First-principles data

At the r2SCAN meta-GGA level, RuRh3 (space group No. 221) shows a density of states N(E) averaged over approximately EF ± 0.2 eV of 1.151 states/eV per atom and an average electron speed at the Fermi level of 5.183 10⁵ m/s.
According to r2SCAN meta-GGA, BaMgCu (space group P4/nmm) has a density of states N(E) averaged over approximately EF ± 0.2 eV of 0.737 states/eV per atom.
According to r2SCAN meta-GGA, the (1 0 0) facet of TiPt3 (space group No. 139) (thickness t = 7.8 Å) has a density of states N(E) averaged over approximately EF ± 0.2 eV of 0.795 states/eV per atom.
According to v2-sregTM, TiAl3-type VPd3 (remark: not the ground state) has a density of states N(E) averaged over approximately EF ± 0.2 eV of 0.759 states/eV per atom, an average electron speed at the Fermi level of 3.229 10⁵ m/s, a degree of spin polarisation around EF of 28.74 % and a maximum site-projected spin moment of 0.604 μ_B.
At the DFT-LDA level, NpAu2Si2 (space group No. 139) shows a density of states N(E) averaged over approximately EF ± 0.2 eV of 2.087 states/eV per atom, a degree of spin polarisation around EF of 87.82 % and a maximum site-projected spin moment of 3.643 μ_B.
According to HSE12s, IrRh2Ni2Al5 (space group R3m) has a density of states N(E) averaged over approximately EF ± 0.2 eV of 0.319 states/eV per atom.
According to r²SCAN+D4+SOC, the (0 0 1) facet of In6GaBi2 (space group No. 12) (thickness t = 7.9 Å) has a density of states N(E) averaged over approximately EF ± 0.2 eV of 0.423 states/eV per atom.
According to r²SCAN+SOC, the (11-20) facet of Sc4PtAu2Zn (space group No. 166) (thickness t = 7.0 Å) has a density of states N(E) averaged over approximately EF ± 0.2 eV of 0.781 states/eV per atom.
At the r2SCAN meta-GGA level, the (110) surface of CaLaAuZn (space group F-43m) (10.3 Å film) shows a density of states N(E) averaged over approximately EF ± 0.2 eV of 0.785 states/eV per atom.
According to HSE12s, a slab model of the (100) surface of CaRuCuSi2 (thickness ≈ 8 Å, La substituted for the outermost Ca) (remark: doubtful) has a density of states N(E) averaged over approximately EF ± 0.2 eV of 0.353 states/eV per atom.
According to HSE06 hybrid DFT, Hf4AuC2P (space group P-6m2) has a density of states N(E) averaged over approximately EF ± 0.2 eV of 0.319 states/eV per atom.
According to optB86b-vdW, Y2Nb2C3 (space group No. 12) has a density of states N(E) averaged over approximately EF ± 0.2 eV of 0.502 states/eV per atom.
At the r2SCAN meta-GGA level, the (0 1 0) facet of IrCuB (space group No. 43) (thickness t = 9.9 Å) shows a density of states N(E) averaged over approximately EF ± 0.2 eV of 0.277 states/eV per atom.
At the DFT (PBEsol) level, a slab model of the (100) surface of HfGeTe (thickness ≈ 10 Å, Pb substituted for the outermost Ge) shows a density of states N(E) averaged over approximately EF ± 0.2 eV of 0.348 states/eV per atom.
According to DFT-LDA, a slab model of the (100) surface of ScAlGe (slab thickness of about 8 Å, surface indexed in the ordered cell) has a density of states N(E) averaged over approximately EF ± 0.2 eV of 0.536 states/eV per atom.
At the r²SCAN+SOC level, Zr2NbAu (space group No. 123) shows a density of states N(E) averaged over approximately EF ± 0.2 eV of 0.978 states/eV per atom and an average electron speed at the Fermi level of 3.856 10⁵ m/s.